formula  space group  functional  band gap with spin-orbit coupling in HSE06 [eV]  split-off energy of the valence edge in HSE06 [eV]  spin splitting at the valence edge in HSE06 [meV]  linear coefficient of the valence edge's spin splitting in HSE06 [eV Å]  share of Rashba's pattern in the valence edge's spins in HSE06 [%]  spin splitting at the conduction edge in HSE06 [meV]
rhombohedral AlCdSbTe  R3m, rhombohedral  HSE06 with spin-orbit coupling  1.75  0.817  0.000  0.02  0.00  0.000